According to r²SCAN+rVV10//rev-vdW-DF2, MoH2Cp2 adsorbed on Si-terminated tetragonal MoSi2(112) precovered with 4.8 CH3 per nm² (in-plane cell area 1.65 nm²) (remark: a rough estimate, and no saddle) has an energy barrier for the molecule to penetrate the adlayer, relative to the gas phase of 0.20 eV.